Simulation summary

r2SCAN gives In3Al2P3Sb2 in Imm2 (-0.5% uniaxial strain along [100]) a mean electron mass of 0.11 m_e. r2SCAN predicts that Pb₂STe in I-42d (remark: doubtful) has a mean electron mass of 0.46 m_e. AK13 predicts that SbAlI₆ in C2/m has a mean electron mass of 2.79 m_e. AK13 predicts that C6H9N3S2 in P21 has a mean electron mass of 3.21 m_e. HSE06 predicts that AlN in Fm-3m (-3% uniaxial strain parallel to [110]) (remark: doubtful) has a mean electron mass of 0.36 m_e. TASK predicts that Cu₂InGaS₄ in I-42m (1.5 GPa) has a mean electron mass of 0.21 m_e. LDA gives Mo₃WO₁₂ in Cm (biaxial ε∥ = +3%, (001) plane) (remark: doubtful) a mean electron mass of 1.35 m_e. rVV10 gives C₂₆H₃₄N₄ in P-1 (1 GPa) (remark: doubtful: the cell isn't fully relaxed) a mean electron mass of 1.97 m_e.